compound & space group & case & theory & result & experiment \\
\hline
MoFe$_{3}$Au$_{3}$ZnSn & No. 99 & - & r2SCAN & ρ 11.75 g/cc; E$_{compound}$ − E$_{competing}$ phases 68 meV atom⁻¹; cohesive energy 3.87 eV atom⁻¹ & - \\
sodium tetrahydrogallate & No. 14 & - & r2SCAN & ρ 2.65 g/cc; E$_{compound}$ − E$_{competing}$ phases 151 meV atom⁻¹; cohesive energy 2.22 eV atom⁻¹ & - \\
yttrium chromium carbide YCrC$_{2}$ & No. 194 & - & r2SCAN & ρ 5.71 g/cc; E$_{compound}$ − E$_{competing}$ phases 46 meV atom⁻¹; cohesive energy 5.98 eV atom⁻¹; DOS at E$_{F}$ 0.38 per eV per atom & - \\
CaPt2O5 & P-1 & no spin & r2SCAN & ρ 7.98 g/cc; cohesive energy 4.78 eV atom⁻¹ & - \\
YNiRuIrPdZn & P4/nmm & - & r2SCAN & ρ 10.48 g/cc; E$_{compound}$ − E$_{competing}$ phases 313 meV atom⁻¹; cohesive energy 4.86 eV atom⁻¹; DOS at E$_{F}$ 0.62 per eV per atom & - \\
manganese scandium hafnium selenide MnSc$_{2}$HfSe$_{6}$ & No. 2 & - & r²SCAN+rVV10 & ρ 5.63 g/cc; E$_{compound}$ − E$_{competing}$ phases 17 meV atom⁻¹; cohesive energy 5.10 eV atom⁻¹ & - \\
Ti$_{2}$V$_{2}$C$_{7}$S$_{8}$ & No. 143 & - & r2SCAN & ρ 2.97 g/cc; E$_{compound}$ − E$_{competing}$ phases 26 meV atom⁻¹; cohesive energy 5.81 eV atom⁻¹; DOS at E$_{F}$ 0.08 per eV per atom & - \\
platinum titanium oxide PtTi$_{2}$O$_{6}$ & No. 14 & - & r2SCAN & ρ 6.87 g/cc; E$_{compound}$ − E$_{competing}$ phases 6 meV atom⁻¹; cohesive energy 5.99 eV atom⁻¹ & - \\
Ti2MoFe6 & P3m1 & - & r2SCAN & ρ 7.38 g/cc; E$_{compound}$ − E$_{competing}$ phases 63 meV atom⁻¹; cohesive energy 4.86 eV atom⁻¹; DOS at E$_{F}$ 0.66 per eV per atom & - \\
InS & P41212 & - & r²SCAN+rVV10 & ρ 5.44 g/cc; E$_{compound}$ − E$_{competing}$ phases 19 meV atom⁻¹; cohesive energy 3.55 eV atom⁻¹ & InS (orthorhombic, Pnnm): density 5.2 g/cm³ (298 K) \\
manganese thorium nitride MnTh$_{2}$N$_{4}$ & No. 139 & - & r2SCAN & ρ 10.53 g/cc; E$_{compound}$ − E$_{competing}$ phases -26 meV atom⁻¹; cohesive energy 6.39 eV atom⁻¹ & - \\
Ga2MoO6 & P63/mmc & - & r2SCAN & ρ 4.64 g/cc; E$_{compound}$ − E$_{competing}$ phases 137 meV atom⁻¹; cohesive energy 5.10 eV atom⁻¹ & - \\
lanthanum aluminum selenide La$_{2}$AlSe$_{5}$ & No. 8 & - & r²SCAN+rVV10 & ρ 5.35 g/cc; E$_{compound}$ − E$_{competing}$ phases 19 meV atom⁻¹; cohesive energy 5.02 eV atom⁻¹ & - \\
rock-salt ScP & Fm-3m & - & r²SCAN+rVV10 & ρ 3.38 g/cc; cohesive energy 5.59 eV atom⁻¹; DOS at E$_{F}$ 0.105 per eV per atom & density 3.28 g/cm³ (X-ray), cohesive energy 1062 kJ/mol, or 5.503 eV per atom (heats of formation) \\
GeV2S5 & P-4m2 & - & r²SCAN+rVV10 & ρ 3.76 g/cc; E$_{compound}$ − E$_{competing}$ phases 27 meV atom⁻¹; cohesive energy 4.57 eV atom⁻¹ & - \\
Tb$_{2}$Mo$_{2}$Fe$_{15}$ intermetallic & No. 166 & - & r2SCAN & ρ 8.35 g/cc; E$_{compound}$ − E$_{competing}$ phases 41 meV atom⁻¹; DOS at E$_{F}$ 0.58 per eV per atom & - \\
titanium ruthenium oxide TiRu$_{2}$O$_{6}$ & No. 14 & - & r2SCAN & ρ 6.07 g/cc; E$_{compound}$ − E$_{competing}$ phases 32 meV atom⁻¹; cohesive energy 5.69 eV atom⁻¹; DOS at E$_{F}$ 0.23 per eV per atom & - \\
Ga & Cmcm & - & r2SCAN & ρ 6.39 g/cc; cohesive energy 2.76 eV atom⁻¹; DOS at E$_{F}$ 0.307 per eV per atom & Ga (Cmce): cohesive energy 2.78 eV per atom; Ga (orthorhombic, Cmce): density 5.9 g/cm³ (293 K) \\
TaC$_{2}$O$_{6}$ & No. 81 & - & r²SCAN+rVV10 & ρ 4.28 g/cc; E$_{compound}$ − E$_{competing}$ phases 58 meV atom⁻¹; cohesive energy 6.51 eV atom⁻¹ & - \\
V$_{5}$Mn$_{2}$Zn$_{3}$ intermetallic & No. 123 & - & r2SCAN & ρ 6.73 g/cc; E$_{compound}$ − E$_{competing}$ phases 99 meV atom⁻¹; cohesive energy 3.47 eV atom⁻¹; DOS at E$_{F}$ 0.62 per eV per atom & - \\
In$_{3}$SbS$_{4}$ & No. 12 & - & r²SCAN+rVV10 & ρ 4.70 g/cc; E$_{compound}$ − E$_{competing}$ phases 44 meV atom⁻¹; cohesive energy 3.50 eV atom⁻¹ & - \\
Mn$_{2}$Al$_{9}$ intermetallic & No. 63 & - & r2SCAN & ρ 3.56 g/cc; E$_{compound}$ − E$_{competing}$ phases 23 meV atom⁻¹; cohesive energy 3.67 eV atom⁻¹; DOS at E$_{F}$ 0.39 per eV per atom & - \\
GeS$_{3}$ & No. 62 & - & r²SCAN+rVV10 & ρ 2.58 g/cc; E$_{compound}$ − E$_{competing}$ phases 64 meV atom⁻¹; cohesive energy 3.56 eV atom⁻¹ & GeS3 (amorphous): density 2.5 g/cm³ \\
NbOsIr intermetallic & No. 141 & - & r2SCAN & ρ 17.26 g/cc; E$_{compound}$ − E$_{competing}$ phases -25 meV atom⁻¹; cohesive energy 7.68 eV atom⁻¹; DOS at E$_{F}$ 0.52 per eV per atom & - \\